Calculated properties

## Si(111) surface with 2/3 ML of H and 1/3 ML of I at a strain of −2.3%
LDA results
remark: counted from the hydrogen-terminated face
change in surface stress: 0.140 N/m